Calculated properties

We ran r2SCAN on monoclinic Al4CuIr3 (P2/m) and found that its mean first-shell distance ⟨R⟩ for the Ir site is 2.700 Å.